Calculated properties

- sapphire (alumina), Os atom occupying an Al lattice site, q = +3, S = 1, approximate C1 symmetry: HSE06 total aluminum spin population 0.04 electrons, total oxygen spin population 0.65 electrons, total osmium spin population 1.31 electrons
- aluminum nitride, Ga–vacancy complex (Ga_Al–V_N), 0 charge state, S = 1/2, symmetry close to C1: r2SCAN on HSE06 geometries total aluminum spin population 0.41 electrons, total gallium spin population 0.27 electrons, total nitrogen spin population 0.32 electrons
- ferroelectric orthorhombic hafnium oxide, Al–F complex (Al_Hf–F_O), q = -1, S = 1/2, 3-fold coordinated O site with a mean Hf–O distance of 2.10 Å, approximate C1 symmetry: r2SCAN on HSE06 geometries (remark: this charge is never the stable one; the electron may be partly the host's own) total aluminum spin population 0.00 electrons, total fluorine spin population 0.06 electrons, total hafnium spin population 0.62 electrons, total oxygen spin population 0.31 electrons